When 2H-MoTe2 (P63/mmc) with Re on 12.5% of the Mo sites (1.6×10²¹ cm⁻³) (bulk layered crystal, periodic array of neutral dopants, at the undoped r2SCAN+rVV10 lattice, site symmetry mm2, no spin-orbit coupling) is calculated with TASK on r2SCAN+rVV10 geometries (remark: not checked against measurements; another form is close in energy, and other methods may prefer it; one dopant per cell can't show mixed charge states), the number of free carriers per dopant in the host's bands is 0.00.